{"compound": "3C-SiC", "space_group": "F-43m", "system": "interstitial Si, net spin 1 μB at charge +1 and 0 μB at charge 0", "method": "DD-r2SCAN", "remark": "one charge is never the lowest (negative U); such barriers missed their lab check, and real ones can be far lower", "classical thermal barrier for electron capture from the 1D configuration-coordinate model, starting charge state +1 [eV]": 0.39, "Marcus barrier for electron capture in charge state +1 [eV]": 0.26, "non-radiative hole-capture barrier by Marcus theory, starting from charge state 0 [eV]": 1.53}
{"compound": "β-Ga2O3", "space_group": "C2/m", "system": "Zr on Ga's site next to a vacancy of O, on the Ga site with 6 O neighbours at a mean 2.00 Å and the O site with 3 Ga neighbours at a mean 1.87 Å, net spin 1 μB at charge +2 and 0 μB at charge +1, in a metastable form at charge +2", "method": "HSE06", "remark": "one charge is never the lowest (negative U); the pair isn't bound at some charges; the host also self-traps holes; such barriers missed their lab check, and real ones can be far lower", "classical hole capture barrier at charge +1 from the configuration coordinate diagram [eV]": 0.02, "non-radiative hole-capture barrier by Marcus theory, starting from charge state +1 [eV]": 0.00}
{"compound": "monoclinic HfO2", "system": "pair made of W on the Hf site and a H interstitial (W_Hf–H_i), net spin 0 μB at charge +3 and 1 μB at charge +2", "method": "HSE06", "remark": "the pair isn't bound at some charges; the host also self-traps holes; such barriers missed their lab check, and real ones can be far lower", "classical hole capture barrier at charge +2 from the configuration coordinate diagram [eV]": 0.93, "non-radiative hole-capture barrier by Marcus theory, starting from charge state +2 [eV]": 0.79}
{"compound": "hexagonal La2O3", "system": "Sn on the La site (SnLa), net spin 0 μB at charge +1 and 1 μB at charge 0, in a metastable form at charge +1", "method": "r2SCAN", "remark": "one charge is never the lowest (negative U); such barriers missed their lab check, and real ones can be far lower", "classical thermal barrier for electron capture from the 1D configuration-coordinate model, starting charge state +1 [eV]": 0.15, "Marcus barrier for electron capture in charge state +1 [eV]": 0.18}
{"compound": "zincite (ZnO)", "system": "pair made of S on the O site and the O vacancy (SO–VO), net spin 0 μB at charge +2 and 1 μB at charge +1, in a metastable form at charge +1", "method": "HSE06", "remark": "one charge is never the lowest (negative U); such barriers missed their lab check, and real ones can be far lower", "classical hole capture barrier at charge +1 from the configuration coordinate diagram [eV]": 0.11}
{"compound": "wurtzite GaN", "space_group": "#186", "system": "pair made of Li on the Ga site and Sc on the Ga site (LiGa–ScGa), net spin 1 μB at charge -1 and 0 μB at charge -2", "method": "r2SCAN", "remark": "such barriers missed their lab check, and real ones can be far lower", "classical thermal barrier for electron capture from the 1D configuration-coordinate model, starting charge state -1 [eV]": 0.43}
{"compound": "anatase (TiO2)", "system": "Co on the Ti site (CoTi), net spin 3 μB at charge +2 and 2 μB at charge +1, in a metastable form at charge +1", "method": "HSE06", "remark": "the same atoms are lower as another defect; the spin is unsure; the carrier changes its orbital on the way; from an extrapolated curve; such barriers missed their lab check, and real ones can be far lower", "classical thermal barrier for electron capture from the 1D configuration-coordinate model, starting charge state +2 [eV]": 1.13}
{"compound": "InGaZnO4", "space_group": "P2/m", "system": "N on O's site next to Sn on Ga's site, with its cations ordered, on the O site with 2 Ga + 2 Zn neighbours at a mean 2.03 Å, net spin 1 μB at charge +3 and 0 μB at charge +2", "method": "DD-r2SCAN", "remark": "one charge is never the lowest (negative U); the pair isn't bound at some charges; such barriers missed their lab check, and real ones can be far lower", "classical thermal barrier for electron capture from the 1D configuration-coordinate model, starting charge state +3 [eV]": 0.33, "Marcus barrier for electron capture in charge state +3 [eV]": 0.39, "classical hole capture barrier at charge +2 from the configuration coordinate diagram [eV]": 0.00, "non-radiative hole-capture barrier by Marcus theory, starting from charge state +2 [eV]": 0.01}
{"compound": "β-Si3N4", "space_group": "#176", "system": "pair made of B on the Si site and C on the Si site (BSi–CSi), net spin 0 μB at charge -1 and 1 μB at charge -2", "method": "HSE06", "remark": "the pair isn't bound at some charges; from an extrapolated curve; such barriers missed their lab check, and real ones can be far lower", "classical thermal barrier for electron capture from the 1D configuration-coordinate model, starting charge state -1 [eV]": 0.17, "Marcus barrier for electron capture in charge state -1 [eV]": 0.02}
{"compound": "c-In2O3", "system": "indium–oxygen divacancy (VIn–VO), on the In site with 6 O neighbours at a mean 2.19 Å, net spin 2 μB at charge +3 and 1 μB at charge +2", "method": "HISS", "remark": "the same atoms are lower as another defect; the host also self-traps holes; such barriers missed their lab check, and real ones can be far lower", "classical hole capture barrier at charge +2 from the configuration coordinate diagram [eV]": 0.02, "non-radiative hole-capture barrier by Marcus theory, starting from charge state +2 [eV]": 0.03}
{"compound": "corundum (Al2O3)", "system": "pair made of Ga on the Al site and a H interstitial (Ga_Al–H_i), net spin 1 μB at charge 0 and 0 μB at charge -1", "method": "DD-r2SCAN", "remark": "one charge is never the lowest (negative U); such barriers missed their lab check, and real ones can be far lower", "classical thermal barrier for electron capture from the 1D configuration-coordinate model, starting charge state 0 [eV]": 0.46, "Marcus barrier for electron capture in charge state 0 [eV]": 0.43, "classical hole capture barrier at charge -1 from the configuration coordinate diagram [eV]": 1.88, "non-radiative hole-capture barrier by Marcus theory, starting from charge state -1 [eV]": 1.11}
{"compound": "diamond cubic Si", "space_group": "#227", "system": "pair made of a substitutional Ga dopant and a substitutional Ga dopant (GaSi–GaSi), net spin 1 μB at charge -1 and 0 μB at charge -2", "method": "r2SCAN", "remark": "the pair isn't bound at some charges; such barriers missed their lab check, and real ones can be far lower", "classical thermal barrier for electron capture from the 1D configuration-coordinate model, starting charge state -1 [eV]": 0.01, "Marcus barrier for electron capture in charge state -1 [eV]": 0.01, "non-radiative hole-capture barrier by Marcus theory, starting from charge state -2 [eV]": 0.37}
{"compound": "tetragonal rutile SnO2", "system": "Fe on the Sn site (FeSn), net spin 4 μB at charge 0 and 5 μB at charge -1", "method": "HSE06", "remark": "such barriers missed their lab check, and real ones can be far lower", "classical thermal barrier for electron capture from the 1D configuration-coordinate model, starting charge state 0 [eV]": 0.14, "Marcus barrier for electron capture in charge state 0 [eV]": 0.26, "non-radiative hole-capture barrier by Marcus theory, starting from charge state -1 [eV]": 0.00}
{"compound": "zinc-blende GaSb", "space_group": "#216", "system": "Ti on the Ga site (TiGa), net spin 1 μB at charge 0 and 2 μB at charge -1", "method": "r2SCAN", "remark": "such barriers missed their lab check, and real ones can be far lower", "classical thermal barrier for electron capture from the 1D configuration-coordinate model, starting charge state 0 [eV]": 0.00, "Marcus barrier for electron capture in charge state 0 [eV]": 0.00, "non-radiative hole-capture barrier by Marcus theory, starting from charge state -1 [eV]": 0.70}
{"compound": "m-ZrO2", "system": "Tc on the Zr site (TcZr), net spin 2 μB at charge +1 and 3 μB at charge 0", "method": "HSE06", "remark": "from an extrapolated curve; such barriers missed their lab check, and real ones can be far lower", "classical thermal barrier for electron capture from the 1D configuration-coordinate model, starting charge state +1 [eV]": 0.80}
{"compound": "diamond-cubic Ge", "space_group": "Fd-3m", "system": "C on Ge's site next to P on Ge's site, net spin 1 μB at charge 0 and 0 μB at charge -1", "method": "HISS", "remark": "the pair isn't bound at some charges; such barriers missed their lab check, and real ones can be far lower", "classical thermal barrier for electron capture from the 1D configuration-coordinate model, starting charge state 0 [eV]": 0.00, "Marcus barrier for electron capture in charge state 0 [eV]": 0.00, "non-radiative hole-capture barrier by Marcus theory, starting from charge state -1 [eV]": 0.69}